DFT results

ωB97M-V without VV10//ωB97X-D3(BJ) predicts that gaseous Zr(NH2) (name: amidozirconium) (remark: a ground state's spin is unsure) has a dipole moment of 0.66 D.
DFT-LDA gives rutile TiO2 with 1 Mg for Ti and 1 O vacancy in 16 formula units (lowest arrangement found, stress-free, space group Cm, the ideal rutile cell's axes a ≤ b, single domain at 0 K and fixed strain) (remark: the same calculation in r2SCAN+rVV10 missed its lab check; undoped rutile TiO2 comes out much too soft) a smallest eigenvalue of the static dielectric tensor of 105, an intermediate principal static relative permittivity of 159 and a static dielectric constant κ along the highest-permittivity principal axis of 285.
HSE06 hybrid DFT predicts that Co at an interstitial site (Co_i) in baddeleyite-type hafnium dioxide (total magnetic moment 1 μB for q = 0 and 0 μB for q = -1) (remark: a lower electronic state was found; the host also self-traps holes; such energies were too low in their lab check) has a photon energy of vertical emission on hole capture at charge -1, if radiative of 4.18 eV.
r2SCAN meta-GGA gives a Ga atom (bonded to 4 O; 3.46 Å from the defect) at interstitial H (charge +1; as a hydroxyl; nearest metals Ga at 2.4 Å, Ga at 2.5 Å, Ga at 2.5 Å, Ga at 2.7 Å and In at 3.2 Å) in amorphous In-Ga-Zn-O (In:Ga:Zn = 1:3:2) (remark: not checked against measurements; a learned potential made the glass; without the cell's charged background, about 0.2 eV higher per unit of positive charge; with the core hole its sign may differ) an initial-state contribution to the Ga 1s binding energy shift from the average over Ga atoms in the defect-free film of 0.17 eV and a change in the atom's initial-state Ga 1s binding energy on introducing the defect of 0.14 eV.